Simulation summary

r2SCAN gives ZrCrAs in P-62m, no. 189 a R(450 nm) of 51 %, a R(550 nm) of 53 %, a R(633 nm) of 51 % and a R(650 nm) of 50 %.
r2SCAN predicts that HfAu6Al in C2/m, no. 12 has a R(450 nm) of 55 %, a R(550 nm) of 62 %, a R(633 nm) of 66 % and a R(650 nm) of 66 %.
r2SCAN predicts that Hf2AgIn in P4/mmm, no. 123 has a R(450 nm) of 43 %, a R(550 nm) of 46 %, a R(633 nm) of 56 % and a R(650 nm) of 58 %.
r2SCAN predicts that V6Mo5Ge in Immm, no. 71 has a R(450 nm) of 58 %, a R(550 nm) of 58 %, a R(633 nm) of 62 % and a R(650 nm) of 62 %.
r2SCAN predicts that LaPdPtIn2 in P4/nmm, no. 129 has a R(450 nm) of 39 %, a R(550 nm) of 54 %, a R(633 nm) of 57 % and a R(650 nm) of 57 %.
r2SCAN gives Nb6RuZn in I4/mmm a R(450 nm) of 57 %, a R(550 nm) of 64 %, a R(633 nm) of 64 % and a R(650 nm) of 64 %.
r2SCAN predicts that Au2AgIn in I4/mmm, no. 139 has a R(450 nm) of 69 %, a R(550 nm) of 73 %, a R(633 nm) of 76 % and a R(650 nm) of 77 %.
r2SCAN+rVV10 gives AuRuTe4 in P2/m, no. 10 a R(450 nm) of 46 %, a R(550 nm) of 49 %, a R(633 nm) of 51 % and a R(650 nm) of 52 %.
r2SCAN gives CeRuB2 in Pnma, no. 62 a R(450 nm) of 50 %, a R(550 nm) of 49 %, a R(633 nm) of 51 % and a R(650 nm) of 51 %.
r2SCAN+rVV10 predicts that AsP in P-3m1, no. 164 has a R(450 nm) of 36 %, a R(550 nm) of 34 %, a R(633 nm) of 35 % and a R(650 nm) of 35 %.
r2SCAN predicts that Sr2NiAgAs4 in Amm2 has a R(450 nm) of 37 %, a R(550 nm) of 41 %, a R(633 nm) of 47 % and a R(650 nm) of 49 %.
r2SCAN gives Sr2Au4Al3Sn in P-4m2, no. 115 a R(450 nm) of 62 %, a R(550 nm) of 71 %, a R(633 nm) of 73 % and a R(650 nm) of 72 %.
r2SCAN gives YAg5Ga7 in Imm2, no. 44 a R(450 nm) of 67 %, a R(550 nm) of 68 %, a R(633 nm) of 70 % and a R(650 nm) of 71 %.
r2SCAN gives SnNbSe2 in P-6m2, no. 187 a R(450 nm) of 43 %, a R(550 nm) of 39 %, a R(633 nm) of 46 % and a R(650 nm) of 48 %.
r2SCAN+rVV10 gives Ba2MgZnSb4 in I-4m2 a R(450 nm) of 37 %, a R(550 nm) of 28 %, a R(633 nm) of 23 % and a R(650 nm) of 23 %.
r2SCAN predicts that Mg3AuGa in C2/m has a R(450 nm) of 73 %, a R(550 nm) of 76 %, a R(633 nm) of 70 % and a R(650 nm) of 69 %.